crystal & method & remark & hopping rate per path in the easiest direction at 25 °C [s⁻¹] & hopping rate per path in the easiest direction at 100 °C [s⁻¹] & hopping rate per path in the easiest direction at 250 °C [s⁻¹] & hopping rate per path in the easiest direction at 400 °C [s⁻¹] \\
\hline
isolated Ti adatom on Cu(100) under 1.5% biaxial tensile strain & transition-state theory on RPBE with r2SCAN+rVV10's prefactor & not checked against measurements & 65000 & 2.3e+06 & 1.4e+08 & 1.3e+09 \\